Computed values

HSE06+D3(BJ) run on tetragonal La2SOTe [I-4m2] (remark: doubtful: it includes the strain energy of another functional's geometry) finished: ΔE_mix vs. I4/mmm La2O2Te and I4/mmm La2S2Te = 297.5 meV atom⁻¹